Relaxed structures from a DFT study of Be on Al's site at the As core of the 30° Shockley partial in AlAs (F-43m)

They can include metastable forms and reference structures, such as a clean host or a free molecule. Learned potentials proposed many of the starting structures, and made any amorphous part.

The defect in the dipole's cell (Al287As288Be, net moment 1 μB), relaxed in r2SCAN:
576
Lattice="21.4726 -19.6914 0.9582 20.3661 19.6914 -0.876 0 0 16.0645" pbc="T T T"
As 12.513 9.412 -0.376
Al 14.847 10.224 -0.256
Al 28.768 10.244 -0.312
As 17.213 6.138 -0.205
As 24.183 6.133 -0.173
Al 19.534 6.949 -0.171
Al 26.491 6.953 -0.227
As 19.512 9.408 -0.187
As 26.465 9.407 -0.233
Al 21.832 10.224 -0.181
As 14.877 12.692 -0.234
Al 17.211 13.507 -0.158
Al 24.152 13.502 -0.177
As 21.94 2.855 -0.089
Al 17.269 3.68 -0.136
Al 24.246 3.677 -0.113
As 21.837 12.683 -0.148
As 17.277 15.97 -0.072
As 24.178 15.959 -0.102
Al 22.057 0.399 0.034
Al 19.613 16.805 -0.047
Al 15.175 0.4 0.051
Al 26.904 -2.868 0.23
Al 13.006 -2.854 0.291
As 12.921 -0.402 0.252
As 29.341 -6.958 0.386
As 31.69 -3.603 0.377
Al 10.746 -6.289 0.468
Al 31.669 -6.095 0.477
As 10.785 -3.885 0.478
As 8.405 -7.009 0.593
Al 6.115 -2.896 0.711
Al 34.046 -2.837 0.817
As 6.173 -0.429 0.86
Al 3.935 0.44 0.96
As 41.276 -0.421 1.056
Al 38.979 0.415 1.113
As 34.226 -0.383 1.202
As 4.244 2.885 1.205
Al 6.613 3.673 1.275
As 6.66 6.14 1.375
Al 34.561 3.765 1.471
As 34.588 6.208 1.508
Al 9.011 6.922 1.555
Al 11.347 10.256 1.609
As 11.442 2.668 1.671
As 32.249 3.029 1.651
As 13.697 6.113 1.707
Al 29.95 7.014 1.658
As 29.939 9.456 1.676
As 9.725 -0.551 1.779
Al 13.706 3.636 1.78
Al 27.709 3.691 1.836
As 20.704 6.133 1.844
As 27.659 6.148 1.774
Al 16.023 6.939 1.788
Al 23.019 6.95 1.835
As 16.018 9.406 1.764
As 22.993 9.407 1.823
Al 18.345 10.223 1.818
Al 25.307 10.226 1.783
As 25.306 12.681 1.814
As 18.452 2.86 1.893
As 25.414 2.858 1.899
Al 20.765 3.675 1.907
As 18.364 12.687 1.852
Al 20.689 13.508 1.87
Al 23.067 16.804 1.933
As 23.251 -0.423 2.044
As 30.101 -0.428 1.97
Be 11.756 0.39 2.023
Al 25.552 0.403 2.015
As 20.743 15.969 1.954
As 16.292 -0.411 2.103
Al 18.59 0.406 2.058
As 18.763 -16.815 2.2
Al 21.083 -15.985 2.164
As 21.146 -13.525 2.244
As 21.076 -3.691 2.182
Al 16.423 -2.863 2.21
Al 23.391 -2.877 2.187
Al 32.243 0.671 2.23
Al 16.533 -12.68 2.304
Al 23.472 -12.709 2.254
As 16.531 -10.228 2.33
As 23.493 -10.247 2.282
Al 18.846 -9.415 2.284
Al 25.822 -9.436 2.327
As 18.821 -6.96 2.268
As 25.812 -6.972 2.299
Al 14.177 -6.146 2.349
Al 21.137 -6.147 2.251
As 14.128 -3.696 2.307
As 28.099 -3.69 2.278
Al 30.425 -2.85 2.322
Al 28.141 -6.154 2.37
Al 9.581 -2.949 2.391
As 30.497 -10.285 2.47
Al 11.894 -9.441 2.463
As 11.88 -6.999 2.496
As 32.84 -6.952 2.515
Al 7.249 -6.189 2.612
Al 35.184 -6.168 2.723
As 7.274 -3.741 2.666
Al 7.581 0.395 2.722
As 35.242 -3.702 2.806
Al 37.599 -2.891 2.902
As 2.845 -0.423 2.97
Al 0.556 0.42 3.025
As 37.824 -0.433 3.104
Al 35.538 0.389 3.187
As 7.831 2.817 3.267
As 35.676 2.864 3.436
Al 33.434 7.007 3.538
Al 10.221 3.556 3.566
As 10.187 6.055 3.586
As 12.513 9.41 3.64
Al 31.124 3.838 3.68
As 31.102 6.264 3.664
Al 12.508 6.928 3.688
Al 28.778 10.251 3.699
As 14.931 2.849 3.823
As 28.877 2.867 3.835
As 17.206 6.128 3.81
As 24.189 6.136 3.841
Al 19.529 6.945 3.844
Al 26.496 6.963 3.786
As 19.513 9.407 3.827
As 26.471 9.418 3.781
Al 14.845 10.227 3.76
Al 21.834 10.227 3.834
As 14.869 12.697 3.785
Al 24.167 13.513 3.836
As 21.944 2.857 3.923
Al 17.255 3.666 3.88
Al 24.247 3.679 3.9
As 21.848 12.689 3.866
Al 17.204 13.507 3.862
As 24.225 15.976 3.911
Al 22.087 0.402 4.042
Al 28.969 0.396 3.992
As 17.261 15.97 3.954
Al 19.595 16.802 3.973
As 12.658 -0.392 4.055
As 19.79 -0.418 4.056
As 26.681 -0.426 4.058
Al 15.005 0.392 4.056
As 22.226 -16.81 4.167
Al 17.615 -15.985 4.224
Al 24.562 -15.986 4.177
As 17.602 -3.692 4.213
As 24.573 -3.699 4.217
Al 19.906 -2.873 4.181
As 17.671 -13.523 4.297
As 24.63 -13.525 4.265
Al 19.989 -12.701 4.26
Al 26.968 -12.716 4.329
As 20.002 -10.241 4.29
As 26.997 -10.248 4.348
Al 22.324 -9.426 4.287
As 15.351 -6.968 4.34
As 22.305 -6.967 4.268
Al 24.63 -6.158 4.293
Al 17.659 -6.145 4.278
Al 26.893 -2.876 4.253
Al 12.944 -2.817 4.286
As 13.069 -10.247 4.439
Al 15.375 -9.417 4.35
As 29.343 -6.954 4.402
As 31.703 -3.602 4.391
Al 29.333 -9.435 4.453
Al 10.69 -6.131 4.486
Al 31.673 -6.097 4.491
As 10.646 -3.652 4.494
As 8.397 -6.991 4.607
Al 6.186 -2.891 4.715
Al 34.077 -2.868 4.814
As 6.452 -0.427 4.801
Al 4.113 0.411 4.936
Al 32.253 0.671 4.964
As 41.216 -0.424 5.088
As 34.399 -0.439 5.211
Al 38.926 0.418 5.154
As 4.274 2.869 5.211
Al 6.629 3.667 5.265
As 6.668 6.135 5.377
Al 34.578 3.764 5.465
As 34.593 6.207 5.526
Al 9.014 6.918 5.556
Al 11.347 10.256 5.623
As 11.396 2.783 5.7
As 32.28 3.006 5.651
As 13.693 6.116 5.726
Al 29.945 7.022 5.691
As 29.937 9.462 5.697
Al 13.734 3.644 5.801
Al 27.702 3.696 5.828
As 27.656 6.152 5.788
Al 16.024 6.939 5.803
Al 23.019 6.947 5.848
As 16.018 9.405 5.777
As 22.99 9.403 5.838
Al 18.346 10.221 5.832
Al 25.304 10.217 5.799
As 25.295 12.67 5.834
As 18.455 2.86 5.903
As 25.408 2.859 5.915
Al 20.769 3.674 5.92
As 20.704 6.131 5.858
As 18.368 12.684 5.864
Al 20.692 13.508 5.881
Al 23.072 16.81 5.932
As 16.3 -0.418 6.033
As 30.261 -0.374 5.983
Al 18.598 0.405 6.032
As 20.75 15.97 5.959
As 23.234 -0.425 6.075
Al 25.528 0.404 6.052
As 18.75 -16.813 6.219
Al 21.073 -15.983 6.183
As 21.074 -3.692 6.204
Al 16.426 -2.868 6.206
Al 23.388 -2.879 6.207
Al 11.681 0.367 6.201
As 21.142 -13.522 6.261
Al 16.536 -12.679 6.32
Al 23.468 -12.701 6.271
As 23.493 -10.24 6.298
Al 18.847 -9.415 6.304
Al 25.824 -9.429 6.345
As 18.819 -6.96 6.289
As 25.819 -6.964 6.315
Al 14.18 -6.152 6.343
Al 21.136 -6.148 6.271
As 14.128 -3.699 6.268
As 28.12 -3.673 6.291
Al 30.448 -2.815 6.329
As 16.532 -10.227 6.352
Al 11.894 -9.445 6.446
As 11.881 -7.003 6.439
Al 28.15 -6.142 6.385
As 30.499 -10.288 6.482
As 32.838 -6.951 6.533
Al 7.237 -6.213 6.638
Al 9.542 -3.008 6.625
Al 35.18 -6.162 6.747
As 7.234 -3.77 6.72
As 35.227 -3.693 6.844
Al 37.583 -2.88 6.928
As 2.877 -0.414 6.912
Al 0.581 0.42 6.994
Al 7.378 0.431 6.951
As 9.555 -0.603 7.242
As 37.756 -0.417 7.154
Al 35.463 0.452 7.271
As 7.785 2.854 7.303
As 35.665 2.902 7.464
Al 10.176 3.597 7.632
As 10.175 6.081 7.609
Al 33.427 7.013 7.552
Al 31.113 3.762 7.674
As 31.114 6.21 7.671
Al 12.508 6.935 7.708
As 12.513 9.414 7.656
Al 28.768 10.241 7.719
As 14.963 2.856 7.842
As 28.851 2.889 7.842
As 17.214 6.14 7.826
Al 26.49 6.952 7.805
As 19.513 9.409 7.844
As 26.464 9.406 7.799
Al 14.849 10.225 7.775
As 14.877 12.694 7.798
Al 29.03 0.446 7.948
As 21.939 2.854 7.942
Al 17.278 3.682 7.893
Al 24.246 3.676 7.918
As 24.182 6.132 7.859
Al 19.536 6.95 7.86
Al 21.832 10.223 7.85
As 21.836 12.682 7.884
Al 17.211 13.507 7.873
Al 24.151 13.5 7.854
As 24.174 15.958 7.93
As 17.277 15.97 7.959
Al 19.613 16.806 7.984
As 12.985 -0.457 8.139
As 19.747 -0.415 8.075
As 26.736 -0.414 8.053
Al 15.231 0.41 8.063
Al 22.055 0.398 8.064
As 22.234 -16.811 8.174
Al 17.616 -15.979 8.247
Al 24.57 -15.988 8.18
As 17.583 -3.686 8.228
As 24.583 -3.692 8.231
Al 19.892 -2.87 8.197
As 17.673 -13.519 8.316
As 24.633 -13.526 8.272
Al 19.99 -12.699 8.279
Al 26.973 -12.725 8.339
As 20.006 -10.24 8.307
Al 22.327 -9.425 8.305
As 22.311 -6.965 8.284
Al 24.635 -6.152 8.308
Al 17.647 -6.142 8.294
Al 13.018 -2.916 8.305
Al 26.904 -2.868 8.263
As 26.998 -10.255 8.362
Al 15.363 -9.413 8.366
As 15.333 -6.958 8.356
As 29.341 -6.959 8.417
As 31.69 -3.604 8.41
As 13.049 -10.227 8.456
Al 29.333 -9.44 8.467
Al 10.746 -6.301 8.495
Al 31.669 -6.096 8.509
As 10.78 -3.893 8.5
As 8.402 -7.012 8.624
Al 6.109 -2.9 8.74
Al 34.046 -2.837 8.849
As 6.156 -0.428 8.879
Al 3.919 0.442 8.986
As 41.276 -0.421 9.087
Al 38.978 0.415 9.145
As 34.226 -0.383 9.235
As 4.241 2.886 9.237
Al 6.607 3.68 9.305
As 6.657 6.143 9.406
Al 34.56 3.766 9.504
As 34.588 6.209 9.541
Al 9.005 6.925 9.588
Al 11.347 10.256 9.642
As 11.441 2.817 9.701
As 32.249 3.029 9.683
As 13.706 6.136 9.741
Al 29.95 7.013 9.69
As 29.939 9.455 9.708
As 9.602 -0.613 9.778
Al 13.763 3.673 9.817
As 27.659 6.147 9.806
Al 16.035 6.951 9.821
As 16.021 9.414 9.796
Al 25.306 10.221 9.816
As 25.3 12.676 9.846
As 18.454 2.861 9.925
As 25.413 2.858 9.932
Al 20.769 3.675 9.939
Al 27.709 3.691 9.868
As 20.704 6.133 9.876
Al 23.019 6.948 9.867
As 22.992 9.405 9.855
Al 18.349 10.227 9.85
As 18.365 12.689 9.884
Al 20.69 13.509 9.902
As 30.1 -0.428 10.001
Al 25.55 0.403 10.047
As 20.743 15.97 9.986
Al 23.065 16.805 9.965
As 16.3 -0.413 10.132
As 23.248 -0.423 10.076
Al 11.793 0.401 10.084
Al 18.601 0.407 10.088
As 18.763 -16.815 10.232
Al 21.083 -15.985 10.196
As 21.075 -3.69 10.214
Al 16.433 -2.869 10.242
Al 23.391 -2.877 10.219
As 21.146 -13.525 10.276
Al 16.532 -12.678 10.337
Al 23.473 -12.709 10.286
As 23.493 -10.247 10.315
Al 18.846 -9.415 10.317
As 18.82 -6.96 10.3
As 25.812 -6.972 10.331
Al 21.136 -6.147 10.283
As 14.135 -3.701 10.339
As 28.099 -3.691 10.31
Al 32.242 0.671 10.265
As 16.53 -10.226 10.363
Al 25.822 -9.436 10.359
Al 14.18 -6.156 10.382
Al 28.141 -6.156 10.402
Al 9.571 -3.011 10.428
Al 30.425 -2.85 10.354
As 30.497 -10.284 10.502
Al 11.894 -9.443 10.496
As 11.879 -6.999 10.528
As 32.84 -6.951 10.547
Al 7.243 -6.202 10.645
As 7.258 -3.754 10.699
Al 35.184 -6.167 10.755
As 35.242 -3.701 10.838
Al 7.509 0.412 10.768
Al 37.599 -2.891 10.934
As 2.844 -0.422 11.003
As 37.825 -0.433 11.136
Al 0.554 0.42 11.058
Al 35.538 0.389 11.22
As 7.825 2.822 11.3
As 35.676 2.864 11.468
As 10.183 6.069 11.626
Al 33.434 7.008 11.57
Al 10.201 3.581 11.654
Al 31.124 3.838 11.712
As 31.102 6.264 11.696
Al 12.512 6.932 11.729
As 12.513 9.413 11.674
Al 28.779 10.25 11.733
As 17.209 6.132 11.845
Al 26.496 6.963 11.819
As 26.471 9.417 11.814
Al 14.846 10.229 11.794
As 14.869 12.698 11.818
As 14.94 2.855 11.866
As 28.877 2.867 11.867
Al 17.269 3.672 11.916
Al 24.248 3.679 11.933
As 24.189 6.136 11.874
Al 19.533 6.947 11.878
As 19.514 9.408 11.86
Al 21.835 10.227 11.867
As 21.848 12.689 11.899
Al 17.204 13.507 11.895
Al 24.166 13.511 11.871
As 24.222 15.975 11.943
Al 28.969 0.396 12.024
As 21.944 2.857 11.957
As 17.261 15.97 11.986
Al 19.595 16.803 12.006
As 19.787 -0.417 12.094
As 26.68 -0.426 12.089
Al 15.076 0.404 12.112
Al 22.086 0.402 12.076
As 22.226 -16.81 12.199
Al 24.561 -15.985 12.212
As 17.603 -3.692 12.248
As 24.572 -3.699 12.249
Al 19.907 -2.872 12.215
As 12.742 -0.422 12.234
Al 17.615 -15.985 12.256
As 17.671 -13.522 12.329
As 24.63 -13.524 12.298
Al 19.99 -12.701 12.292
As 20.002 -10.241 12.322
Al 22.324 -9.426 12.319
As 22.305 -6.967 12.3
Al 24.629 -6.158 12.325
Al 17.659 -6.146 12.311
Al 12.958 -2.872 12.337
Al 26.893 -2.876 12.285
Al 26.967 -12.715 12.365
As 26.997 -10.247 12.381
Al 15.375 -9.415 12.384
As 15.349 -6.964 12.378
As 29.344 -6.955 12.434
As 31.703 -3.602 12.423
As 13.069 -10.246 12.473
Al 29.334 -9.437 12.488
Al 10.69 -6.136 12.522
Al 31.674 -6.097 12.524
As 10.644 -3.651 12.537
As 8.396 -6.992 12.64
Al 6.182 -2.896 12.755
Al 34.078 -2.868 12.847
As 6.443 -0.432 12.851
Al 4.105 0.411 12.974
Al 32.254 0.671 12.994
As 41.218 -0.424 13.122
As 34.399 -0.44 13.244
Al 38.927 0.418 13.187
As 4.273 2.869 13.245
Al 6.629 3.667 13.313
As 6.668 6.135 13.412
Al 34.578 3.764 13.498
As 34.593 6.208 13.558
Al 9.013 6.918 13.606
As 32.281 3.006 13.684
Al 29.946 7.022 13.724
As 29.937 9.462 13.731
Al 11.347 10.257 13.659
As 11.396 2.781 13.75
As 13.693 6.116 13.763
As 27.656 6.152 13.821
Al 16.025 6.939 13.839
As 16.018 9.405 13.811
Al 25.304 10.218 13.833
As 18.457 2.861 13.941
As 25.409 2.859 13.947
Al 13.734 3.644 13.85
Al 27.703 3.696 13.861
As 20.705 6.132 13.892
Al 23.02 6.947 13.881
As 22.991 9.404 13.871
Al 18.346 10.222 13.866
As 18.368 12.685 13.897
As 25.296 12.671 13.867
Al 20.692 13.508 13.915
As 30.261 -0.373 14.014
Al 20.77 3.674 13.954
As 20.75 15.97 13.992
Al 23.073 16.81 13.968
As 16.305 -0.418 14.1
As 23.234 -0.425 14.108
Al 18.602 0.406 14.078
Al 25.528 0.404 14.084
Al 21.073 -15.983 14.216
As 21.074 -3.692 14.238
Al 16.427 -2.87 14.243
Al 23.388 -2.879 14.239
As 18.75 -16.813 14.251
As 21.142 -13.523 14.293
Al 23.468 -12.701 14.304
As 23.493 -10.24 14.331
Al 18.847 -9.415 14.336
As 18.819 -6.96 14.323
As 25.819 -6.964 14.347
Al 21.135 -6.148 14.303
As 14.129 -3.695 14.332
As 28.12 -3.673 14.322
Al 16.536 -12.679 14.352
As 16.532 -10.227 14.384
Al 25.824 -9.429 14.378
Al 14.18 -6.149 14.387
Al 28.149 -6.142 14.418
Al 30.448 -2.815 14.361
Al 11.677 0.382 14.353
As 30.499 -10.288 14.518
Al 11.894 -9.443 14.48
As 11.881 -7.001 14.477
As 32.837 -6.951 14.566
Al 7.239 -6.211 14.674
Al 9.544 -2.993 14.678
Al 35.179 -6.162 14.78
As 7.238 -3.769 14.754
As 35.228 -3.693 14.877
Al 37.583 -2.88 14.961
As 2.881 -0.415 14.953
Al 0.583 0.42 15.03
Al 7.389 0.435 14.999
As 37.757 -0.417 15.187
As 9.555 -0.6 15.311
Al 35.464 0.452 15.303
As 7.798 2.856 15.339
As 35.665 2.902 15.496
As 10.178 6.065 15.648
Al 33.428 7.014 15.584
Al 10.206 3.57 15.726
Al 31.114 3.763 15.706
As 31.114 6.21 15.704
Al 12.504 6.93 15.749
As 14.959 2.853 15.881
As 28.851 2.889 15.875
Al 29.031 0.446 15.98
As 19.751 -0.416 16.115
As 26.737 -0.414 16.085
As 22.234 -16.811 16.206
Al 24.57 -15.988 16.216
Al 19.892 -2.87 16.231
Al 17.616 -15.98 16.279
As 17.673 -13.519 16.347
As 24.634 -13.527 16.305
Al 19.991 -12.7 16.311
As 20.006 -10.24 16.339
Al 22.327 -9.424 16.337
As 22.311 -6.965 16.316
Al 24.635 -6.152 16.341
Al 17.647 -6.141 16.328
As 17.584 -3.686 16.265
As 24.583 -3.692 16.263
Al 26.974 -12.726 16.375
As 26.998 -10.255 16.394
Al 15.364 -9.413 16.4
As 15.335 -6.959 16.394
As 13.049 -10.226 16.488
Al 29.333 -9.439 16.501
